Q: What does PBE+D3(BJ) give for an atomically thin sheet of molybdenum ditelluride (P2_1/m, no. 11) (1-layer slab)?
A: The cleavage energy is 0.58 J/m2.